At the HSE06+SOC level, AgInSeS (I2₁2₁2₁, #24) shows an undoped conductivity σ along lattice vector a divided by scattering time τ at 900 K of 0.0027 ×10¹⁸ per Ω m s, an intrinsic σ/τ along b at 900 K of 0.0024 ×10¹⁸ per Ω m s and an undoped electrical conductivity over relaxation time along the c axis at 900 K of 0.0027 ×10¹⁸ per Ω m s. At the r2SCAN+SOC level, Ag₂AlBO₄ (I4̄, #82) (remark: The undoped crystal's own electrons and holes change the coefficient by 10 μV/K or more up to 10¹⁸ per cm³ at 900 K, and the second set's often at heavier doping and lower temperature too. Those values hang on the gap, and on giving electrons and holes the same relaxation time. r2SCAN usually makes a gap too narrow. HSE06 gives these bands a gap of 2.44 eV; The holes are so heavy that they may hop rather than move in bands, which the calculation assumes) shows an intrinsic electrical conductivity divided by the relaxation time at 900 K of 0.0083 ×10¹⁸ per Ω m s. At the HSE06+SOC level, La6Ge3S14 (P3) shows an undoped conductivity σ along lattice vector a divided by scattering time τ at 900 K of 2.7e-05 ×10¹⁸ per Ω m s and an undoped electrical conductivity over relaxation time along the c axis at 900 K of 7.8e-05 ×10¹⁸ per Ω m s. At the r2SCAN+SOC level, ordered GeTe₀.₂₅Se₀.₇₅ (R3m, #160) (remark: The undoped crystal's own electrons and holes change the coefficient by 10 μV/K or more up to 10¹⁸ per cm³ at 300 K, up to 10¹⁹ at 600 K and up to 10²⁰ at 900 K, and the second set's often at heavier doping and lower temperature too. Those values hang on the gap, and on giving electrons and holes the same relaxation time. r2SCAN usually makes a gap too narrow. HSE06 gives these bands a gap of 0.21 eV) shows an intrinsic electrical conductivity divided by the relaxation time at 300 K of 0.14 ×10¹⁸ per Ω m s, an intrinsic electrical conductivity divided by the relaxation time at 600 K of 1.3 ×10¹⁸ per Ω m s and an intrinsic electrical conductivity divided by the relaxation time at 900 K of 3.7 ×10¹⁸ per Ω m s. According to r2SCAN+SOC, Ca₃AsP (P2₁/c, #14) (remark: The undoped crystal's own electrons and holes change the coefficient by 10 μV/K or more up to 10¹⁸ per cm³ at 900 K, and the second set's often at heavier doping and lower temperature too. Those values hang on the gap, and on giving electrons and holes the same relaxation time. r2SCAN usually makes a gap too narrow. HSE06 gives these bands a gap of 1.48 eV) has a conductivity-to-relaxation-time ratio (undoped, most conductive direction, 600 K) of 4e-05 ×10¹⁸ per Ω m s, a conductivity-to-relaxation-time ratio (undoped, most conductive direction, 900 K) of 0.0044 ×10¹⁸ per Ω m s, an undoped conductivity-to-relaxation-time ratio in the second most conductive principal direction at 600 K of 2.2e-05 ×10¹⁸ per Ω m s, an undoped conductivity-to-relaxation-time ratio in the second most conductive principal direction at 900 K of 0.0034 ×10¹⁸ per Ω m s, an undoped σ/τ along the least conducting axis at 600 K of 2e-05 ×10¹⁸ per Ω m s and an undoped σ/τ along the least conducting axis at 900 K of 0.0020 ×10¹⁸ per Ω m s. According to r2SCAN+SOC, Hg₂P₃Cl (C2/c, #15) has an intrinsic electrical conductivity divided by the relaxation time at 900 K of 0.0015 ×10¹⁸ per Ω m s. According to r2SCAN+SOC, P (P-3m1) (remark: The undoped crystal's own electrons and holes change the coefficient by 10 μV/K or more up to 10¹⁹ per cm³ at 600 K and up to 10²⁰ at 900 K, and the second set's often at heavier doping and lower temperature too. Those values, of which some even have their sign reversed, hang on the gap, and on giving electrons and holes the same relaxation time. r2SCAN usually makes a gap too narrow. HSE06 gives these bands a gap of 0.81 eV) has an undoped conductivity σ along lattice vector a divided by scattering time τ at 300 K of 0.0071 ×10¹⁸ per Ω m s, an undoped conductivity σ along lattice vector a divided by scattering time τ at 600 K of 0.55 ×10¹⁸ per Ω m s, an undoped conductivity σ along lattice vector a divided by scattering time τ at 900 K of 2.9 ×10¹⁸ per Ω m s, an undoped electrical conductivity over relaxation time along the c axis at 300 K of 0.0093 ×10¹⁸ per Ω m s, an undoped electrical conductivity over relaxation time along the c axis at 600 K of 0.70 ×10¹⁸ per Ω m s and an undoped electrical conductivity over relaxation time along the c axis at 900 K of 3.7 ×10¹⁸ per Ω m s. At the HSE06+SOC level, Ba₂MgAsP (Cmc2₁, #36) shows an intrinsic electrical conductivity divided by the relaxation time at 900 K of 0.0011 ×10¹⁸ per Ω m s. According to HSE06+SOC, In₃AsSe₃ (Pmn2₁, #31) has an undoped conductivity σ along lattice vector a divided by scattering time τ at 600 K of 0.00036 ×10¹⁸ per Ω m s, an undoped conductivity σ along lattice vector a divided by scattering time τ at 900 K of 0.016 ×10¹⁸ per Ω m s, an intrinsic σ/τ along b at 600 K of 0.00023 ×10¹⁸ per Ω m s, an intrinsic σ/τ along b at 900 K of 0.010 ×10¹⁸ per Ω m s, an undoped electrical conductivity over relaxation time along the c axis at 600 K of 0.00026 ×10¹⁸ per Ω m s and an undoped electrical conductivity over relaxation time along the c axis at 900 K of 0.012 ×10¹⁸ per Ω m s. At the r2SCAN+SOC level, Ba₂Cu₂HfS₅ (C2/m, #12) (remark: The undoped crystal's own electrons and holes change the coefficient by 10 μV/K or more up to 10¹⁹ per cm³ at 600 K and up to 10²⁰ at 900 K, and the second set's often at heavier doping and lower temperature too. Those values, of which some even have their sign reversed, hang on the gap, and on giving electrons and holes the same relaxation time. r2SCAN usually makes a gap too narrow. HSE06 gives these bands a gap of 1.07 eV) shows an undoped σ/τ along the least conducting axis at 300 K of 0.00018 ×10¹⁸ per Ω m s, an undoped σ/τ along the least conducting axis at 600 K of 0.026 ×10¹⁸ per Ω m s and an undoped σ/τ along the least conducting axis at 900 K of 0.16 ×10¹⁸ per Ω m s. At the r2SCAN+SOC level, P-copper(I) tetrathiomolybdate (remark: The undoped crystal's own electrons and holes change the coefficient by 10 μV/K or more up to 10¹⁸ per cm³ at 900 K, and the second set's often at heavier doping and lower temperature too. Those values hang on the gap, and on giving electrons and holes the same relaxation time. r2SCAN usually makes a gap too narrow. HSE06 gives these bands a gap of 1.82 eV) shows an undoped conductivity σ along lattice vector a divided by scattering time τ at 600 K of 0.00012 ×10¹⁸ per Ω m s, an undoped conductivity σ along lattice vector a divided by scattering time τ at 900 K of 0.010 ×10¹⁸ per Ω m s, an undoped electrical conductivity over relaxation time along the c axis at 600 K of 0.00016 ×10¹⁸ per Ω m s and an undoped electrical conductivity over relaxation time along the c axis at 900 K of 0.012 ×10¹⁸ per Ω m s. At the HSE06+SOC level, ordered AgGaSe₁.₅S₀.₅ (C2, #5) shows a conductivity-to-relaxation-time ratio (undoped, most conductive direction, 900 K) of 0.00024 ×10¹⁸ per Ω m s, an undoped conductivity-to-relaxation-time ratio in the second most conductive principal direction at 900 K of 0.00022 ×10¹⁸ per Ω m s and an undoped σ/τ along the least conducting axis at 900 K of 0.00022 ×10¹⁸ per Ω m s. According to r2SCAN+SOC, YRh₃Si₂ (P6/mmm, #191) (remark: The undoped crystal's own electrons and holes change the coefficient by 10 μV/K or more up to 10²¹ per cm³ at 300 K, up to 10²¹ at 600 K and up to 10²¹ at 900 K, and the second set's often at heavier doping and lower temperature too. Those values, of which some even have their sign reversed, hang on the overlap, and on giving electrons and holes the same relaxation time. HSE06 gives these bands no gap) has an undoped conductivity σ along lattice vector a divided by scattering time τ at 300 K of 170 ×10¹⁸ per Ω m s, an undoped conductivity σ along lattice vector a divided by scattering time τ at 600 K of 170 ×10¹⁸ per Ω m s, an undoped conductivity σ along lattice vector a divided by scattering time τ at 900 K of 170 ×10¹⁸ per Ω m s, an undoped electrical conductivity over relaxation time along the c axis at 300 K of 1200 ×10¹⁸ per Ω m s, an undoped electrical conductivity over relaxation time along the c axis at 600 K of 1300 ×10¹⁸ per Ω m s and an undoped electrical conductivity over relaxation time along the c axis at 900 K of 1300 ×10¹⁸ per Ω m s. According to r2SCAN+SOC, La₅AgS₈ (I4̄, #82) has an undoped conductivity σ along lattice vector a divided by scattering time τ at 900 K of 9.5e-05 ×10¹⁸ per Ω m s and an undoped electrical conductivity over relaxation time along the c axis at 900 K of 2.3e-05 ×10¹⁸ per Ω m s. At the r2SCAN+SOC level, titanium trisulfide (Cmcm, #63) (remark: The undoped crystal's own electrons and holes change the coefficient by 10 μV/K or more up to 10¹⁹ per cm³ at 600 K and up to 10¹⁹ at 900 K, and the second set's often at heavier doping and lower temperature too. Those values hang on the gap, and on giving electrons and holes the same relaxation time. r2SCAN usually makes a gap too narrow. HSE06 gives these bands a gap of 1.00 eV) shows an undoped electrical conductivity over relaxation time along the c axis at 300 K of 0.00096 ×10¹⁸ per Ω m s, an undoped electrical conductivity over relaxation time along the c axis at 600 K of 0.15 ×10¹⁸ per Ω m s and an undoped electrical conductivity over relaxation time along the c axis at 900 K of 1.1 ×10¹⁸ per Ω m s. According to r2SCAN+SOC, Ba₂CaIn₂O₆ (I4/mmm, #139) has an intrinsic electrical conductivity divided by the relaxation time at 900 K of 0.00051 ×10¹⁸ per Ω m s.